Calculated properties

## V2AlN (P6_3/mmc, no. 194)
r2SCAN results
average volume per atom: 11 Å3/atom

## TiPtSi2 (Pmmm, no. 47)
r2SCAN results
average volume per atom: 14 Å3/atom

## V2CrSi6 (C222, no. 21), +2% biaxial strain in the (100) plane
r2SCAN results
average volume per atom: 13 Å3/atom

## GaAl4As2Sb3 (I-4m2), -0.5% biaxial strain in the (001) plane
r2SCAN results
average volume per atom: 27 Å3/atom

## Pb4BiSbBr2 (Cmmm, no. 65)
r2SCAN results
average volume per atom: 34 Å3/atom

## PdAu5Ni4 (Cmmm, no. 65)
PET-OMat-S (machine-learned potential) results
average volume per atom: 15 Å3/atom

## xenon difluoride (I4/mmm, no. 139), at 2 GPa
rVV10 results
average volume per atom: 19 Å3/atom

## TlAlPo2 (I4/mcm, no. 140), +3% biaxial strain in the (001) plane
LDA results
average volume per atom: 32 Å3/atom

## Ru2Pt4CoCu (C222, no. 21)
HSE06 results
remark: doubtful
average volume per atom: 14 Å3/atom

## EuMg2AgSi (I4mm, no. 107)
r2SCAN results
average volume per atom: 23 Å3/atom

## Ge2Pb9C5 (R3m)
PET-OMAD-S (machine-learned potential) results
average volume per atom: 22 Å3/atom

## Y6NiGe2 (P-62m, no. 189)
PBEsol results
average volume per atom: 24 Å3/atom

## MgIr2Ga2 (P4/mbm)
PBEsol results
average volume per atom: 15 Å3/atom

## Y3RuSn3Ge2 (P-62m, no. 189), -0.75% uniaxial strain along [1-100]
HSE06 results
average volume per atom: 22 Å3/atom

## Sr4AuCd3 (Pmm2, no. 25)
vdW-DF2 results
average volume per atom: 35 Å3/atom

## BaLaFeBiO6 (Cm, no. 8)
r2SCAN results
average volume per atom: 14 Å3/atom

## Hf2TaSe6 (R-3)
r²SCAN+D3(BJ) results
average volume per atom: 24 Å3/atom

## double perovskite Ba2CdWO6 (Fm-3m)
SevenNet-l3i5 (machine-learned potential) results
average volume per atom: 15 Å3/atom

## Sc4Pt3In (R-3m, no. 166)
r2SCAN results
average volume per atom: 19 Å3/atom

## SnPtS3Te (P3m1)
LDA results
average volume per atom: 21 Å3/atom

## lanthanum chromate(V) (I4_1/a, no. 88)
PET-OMat-S (machine-learned potential) results
average volume per atom: 14 Å3/atom

## Cu2CdSiS2Se2 (C2, no. 5)
r2SCAN results
average volume per atom: 21 Å3/atom

## Hf2ZrSiO8 (P-42m, no. 111)
MACE-MPA-0 (machine-learned potential) results
average volume per atom: 11 Å3/atom

## GdPd2In3 (P6/mmm, no. 191)
HSE06 results
average volume per atom: 21 Å3/atom